We ran r²SCAN on the (111) surface of HfPtZn2 in Fm-3m and found that its surface energy γ is 1.8 J/m2.

When the (112) face of PbAs₂Te₄ in C2/m, No. 12 is calculated with r2SCAN+rVV10, the surface energy γ is 0.3 J/m2.